First-principles data

| Formula | System | Theory | Remark | Result |
|---|---|---|---|---|
| R3m InGaZnO4 with 11.1% of the Zn atoms replaced by Sc (1.4×10²¹ cm⁻³) | crystalline, separate Ga and Zn layers, periodic dopants (q = 0), undoped r2SCAN cell, w/o SOC | LAK on r2SCAN geometries | the same calculation in HSE06 missed its lab check | ΔEBM (pristine host, rigid-band model, equal electron density) 1.323 eV; electron effective mass from the plasma frequency (undoped host, rigid bands, same n) 0.466 m_0; ħω_p (unscreened, undoped host in the RBA, equal electron density) 2.01 eV |
| InSb (F-43m) with Ge on 6.25% of the Sb sites (9.0×10²⁰ cm⁻³) | periodic array of neutral dopants, at the undoped r2SCAN+rVV10 lattice, no spin-orbit coupling | HSE06 on r2SCAN geometries | this method missed its lab check | absorption-edge blueshift 0.515 eV; free-hole optical mass m_opt 0.387 m_0; ωp (unscreened) 1.79 eV |
| heavily phosphorus-doped ZnSe (F-43m, 1.4×10²¹ dopant atoms/cm³ on 6.25% of the selenium sites) | periodic neutral impurities, r2SCAN lattice of the undoped host, spin-orbit coupling neglected | r2SCAN | the same calculation in HSE06 missed its lab check | rigid-band blue shift of the absorption edge of the undoped host at the same hole density 0.428 eV; optical mass m_opt of the pristine host in the rigid-band approximation (RBA) at equivalent hole doping 0.717 m_0; unscreened free-carrier plasma energy from rigid emptying of the undoped host's valence bands to the same hole concentration 1.63 eV |
| 1.4×10²¹ cm⁻³ C-doped GaAlAs2 (P-4m2 host, As-site dopant fraction 6.25%) | ordered alloy, periodically repeated neutral dopants, lattice constants fixed at the undoped r2SCAN values, no SOC | LAK on r2SCAN geometries | the same calculation in HSE06 missed its lab check | absorption-edge blueshift 0.110 eV; free-hole optical mass m_opt 0.542 m_0; ωp (unscreened) 1.87 eV |
| Zn2SnO4 (P4122) with 12.5% of the Sn sites occupied by Ta (1.5×10²¹ cm⁻³) | periodic neutral impurities, r2SCAN lattice of the undoped host, spin-orbit coupling neglected | HSE06 on r2SCAN geometries | this method missed its lab check | ΔEBM (pristine host, rigid-band model, equal electron density) 1.384 eV; electron effective mass from the plasma frequency (undoped host, rigid bands, same n) 0.454 m_0; ħω_p (unscreened, undoped host in the RBA, equal electron density) 2.17 eV |
| Zn2SnO4 (P4122) doped with Si on 3.12% of the Zn sites (7.7×10²⁰ cm⁻³) | ordered array of neutral impurities, 4 nearest-neighbor O, pure host's r2SCAN lattice, local symmetry 2, spin-orbit coupling neglected | r2SCAN | the same calculation in HSE06 missed its lab check; another form is close in energy, and other methods may prefer it | ΔEBM (pristine host, rigid-band model, equal electron density) 1.375 eV; electron effective mass from the plasma frequency (undoped host, rigid bands, same n) 0.471 m_0; ħω_p (unscreened, undoped host in the RBA, equal electron density) 2.13 eV |